Computed values

[harmonic transition-state theory on r2SCAN+rVV10//rev-vdW-DF2] dissociation of adsorbed C2 into 2 C adatoms on Rh(100) (remark: the same calculation in rev-vdW-DF2 missed its lab check on barriers): 200 °C forward rate constant, log10(k/s⁻¹) = 4.3, 300 °C forward rate constant, log10(k/s⁻¹) = 5.7, 400 °C forward rate constant, log10(k/s⁻¹) = 6.7, log10 kb (s⁻¹ per site, unit coverages) at 300 °C = -11.7
[harmonic transition-state theory on r2SCAN+rVV10//rev-vdW-DF2] reaction Ir(MeCp)(chd)* → Ir(chd)* + (MeCp)* on Ir(111) precovered with 7.4 O per nm², 1.61 nm² cell, chd: 1,3-cyclohexadiene (remark: the same calculation in rev-vdW-DF2 missed its lab check on clean surfaces' barriers; an adsorbed state may be short-lived; the path may rise further; only an estimate, as no saddle converged; may be too fast, as any rise to the separated fragments isn't counted): 200 °C forward rate constant, log10(k/s⁻¹) = 2.1, 300 °C forward rate constant, log10(k/s⁻¹) = 4.0, 400 °C forward rate constant, log10(k/s⁻¹) = 5.3
[harmonic transition-state theory on optB88-vdW//rev-vdW-DF2] reaction Ru(hfac)2(CO)2* → Ru(hfac)2(CO)* + CO* on Ru(0001) precovered with 13.2 Al per nm², 1.59 nm² cell, hfac: hexafluoroacetylacetonate (remark: the same calculation in rev-vdW-DF2 missed its lab check on clean surfaces' barriers; the surface itself rearranges; an adsorbed state may be short-lived; the search may have missed a lower arrangement of the layer; may be too fast, as any rise to the separated fragments isn't counted): 200 °C forward rate constant, log10(k/s⁻¹) = 9.7, 300 °C forward rate constant, log10(k/s⁻¹) = 10.2, 400 °C forward rate constant, log10(k/s⁻¹) = 10.5
[harmonic transition-state theory on optB88-vdW//rev-vdW-DF2] (CH3)2NNH2(ads) → N(CH3)2(ads) + NH2(ads) on EtCp-precovered Mo(110) (2.3 (EtCp) per nm²), lateral cell area: 1.75 nm² (remark: the same calculation in rev-vdW-DF2 missed its lab check on clean surfaces' barriers; may be too fast, as any rise to the separated fragments isn't counted): 200 °C forward rate constant, log10(k/s⁻¹) = 8.8, 300 °C forward rate constant, log10(k/s⁻¹) = 9.4, 400 °C forward rate constant, log10(k/s⁻¹) = 9.9